Calculations on the complex formed by magnesium at the silicon position and magnesium at the silicon position in 4H-SiC in P6_3mc (4H polytype, charge 0, spin 2, on the hexagonal site of Si and the quasi-cubic site of Si, about C1 symmetry, nucleus: Mg with 4 C at 2.06 to 2.13 Å, part of the defect, 2.06 Å from the atom with the most spin) with HSE06 hybrid DFT (remark: a state with opposed spins is lower; the ground state is unsure; the isotropic part lacks core polarization) yield a ²⁵Mg principal hyperfine coupling constant of smallest magnitude of 4.48 MHz, a ²⁵Mg principal hyperfine coupling constant of intermediate magnitude of 4.94 MHz and a principal value of A(²⁵Mg) with the greatest magnitude of 6.66 MHz.